## cubic gallium arsenide (F-43m, #216), intrinsic SF on (111), ε∥ = −2% (biaxial, in-plane, tension positive)
LDA on r2SCAN geometries results
remark: not checked against measurements
fault energy: 36.7 mJ/m²

## cubic iridium (Fm-3m, #225), intrinsic SF on (111), 2% in-plane biaxial tension (strain)
RPBE on r2SCAN geometries results
remark: not checked against measurements
fault energy: 307 mJ/m²